DFT results

formula & symmetry & case & functional & remark & result & lab value \\
\hline
Ga2N2OZn & P3m1 & - & G0W0@r²SCAN, before the exciton & - & theoretical band gap by G0W0, before the exciton 2.23 eV & - \\
Hg9Al2Ge4F24 & P-3 & - & r²SCAN+D4, for the best-conducting or the mean polarisation & - & energy of the lowest plasmon for the best-conducting or the mean polarisation 4.44 eV & - \\
InSe4Sn2 & R-3m & - & optB86b-vdW & - & magnetic moment 0.00 μB/atom & - \\
Ba3O5S2Sn2 & I2_13 & - & r²SCAN+rVV10 & - & formation energy -2.12 eV/atom & - \\
Fe2SiS4 & P-42m & - & r2SCAN & - & largest atomic moment 3.15 μB; magnetisation 0.00 T; lead of parallel spins over the best other order -168 meV per magnetic atom & - \\
sodium azide & I4/mcm & - & r2SCAN & - & magnetic moment 0.00 μB/atom & - \\
AlInMgS4 & I-4 & - & r2SCAN & - & formation energy -1.20 eV/atom & - \\
AsBi2GaTe6 & R-3 & - & r²SCAN+rVV10 & - & lattice thermal conductivity in its best direction at 300 K by the Boltzmann equation in r2SCAN 1.80 W/(m K) & - \\
AgAsBa4 & R-3m & - & r²SCAN+rVV10 & - & volume 50.0 Å³/atom & - \\
Co3Sn2Ti2 & R3m & - & r2SCAN & - & volume 15.2 Å³/atom & - \\
As2PtRb2 & Cmcm & - & HSE06 & - & theoretical least direct gap 1.19 eV & - \\
Te4Zr3 & R3m & - & r²SCAN+rVV10 & - & formation energy -1.02 eV/atom & - \\
MgTe & P4/nmm & - & HSE06 & - & theoretical band gap 2.46 eV & MgTe (zincblende, F-43m): band gap 3.4 eV (direct, low temperature) \\
Na2Zn17 & R-3m & - & r2SCAN & - & magnetic moment 0.00 μB/atom & - \\
RbCuSe & P63/mmc & wavelength: 980, thickness: 1500, diameter: 20, bias: 2, gap: HSE06, bands: hse06 & HSE06, with r²SCAN's spin-orbit correction & - & theoretical band gap in the photodiode 1.31 eV & - \\
tantalum dioxybromide & Cmcm & - & r²SCAN, of the electrons alone, at long wavelengths & - & birefringence 0.353; refractive index 2.087 & - \\
Hf6Te3S & P4mm & - & a learned potential, on a structure that the potential relaxed and DFT didn't & - & volume by a learned potential, on a structure that it relaxed and DFT didn't 22.81 Å³ per atom; formation energy by a learned potential, on a structure that it relaxed and DFT didn't -0.863 eV per atom; energy above rivals by a learned potential, on a structure that it relaxed and DFT didn't 50 meV per atom & - \\
InPSi2 & Pca2_1 & - & r²SCAN+rVV10 & - & density 3.73 g/cm³; energy above competing phases 43 meV/atom; cohesive energy 4.09 eV/atom & - \\
Sn3Te6Y2 & C2/m & - & derived from perturbation theory for the dielectric response (r²SCAN) & - & largest principal refractive index 4.88; mean Born charge of Sn 6.66 e & - \\
Mn2NiSe4 & Fd-3m & - & phonons alone in PBEsol, with the spins held in order, at 300 K & relaxed again to a volume 12% smaller than its try's & phonon-limited mean free path of electrons at 300 K 5.2 nm; phonon-limited resistivity at 300 K 52.53 μΩ cm & - \\
ErHg2Mg & Fm-3m & - & r2SCAN & - & resistivity at 300 K 9.8 μΩ cm & - \\
AgBS2 & R3c & - & r²SCAN+rVV10 & - & volume 18.2 Å³/atom & - \\
lithium scandate & I4_1/amd & - & DD-RSH-CAM & - & theoretical band gap 7.46 eV & - \\
Li2MgN16Ti12Zn & P4/mmm & - & r2SCAN & - & formation energy -1.65 eV/atom & - \\